Calculated properties

Ca2VO4 (Pbam) by r²SCAN+U → other spins edge below the valence band top 1.15 eV, other spins edge above the conduction band bottom 0.67 eV